[DFT-HSE06] Pb₃SnSe₄(010) surface (C2/m, monoclinic), 4.3 Å film: calculated bandgap = 1.95 eV
[DFT-PBEsol] RhNi₄(110) surface (I4/mmm, tetragonal), 3.6 Å film: calculated bandgap = 0.00 eV
[DFT-PBEsol] A15 V3Pd (Pm-3n), Mo substituting for V, 16.7% Mo: near-Fermi-level density of states (DOS, window half-width ≈ 0.4 eV) = 1.284 states/eV per atom
[DFT-PBEsol] Pd4Ni2Pt3 (Fmm2): incompressibility = 231 GPa
[DFT-r2SCAN] Ta₂NbCN₂ (P3m1, trigonal): near-Fermi-level density of states (DOS, window half-width ≈ 0.4 eV) = 0.405 states/eV per atom
[DFT-r2SCAN] Zr₆In₂N (Fm-3m, cubic), P_N, 1 in 4: substitution energy = 1.33 eV
[DFT-PBEsol] ZnCd7S8 (Cm): ΔE_f = -0.63 eV atom⁻¹
[DFT-HSE06] Ti8Ta8C15N (Fmm2): near-Fermi-level density of states (DOS, window half-width ≈ 0.4 eV) = 0.220 states/eV per atom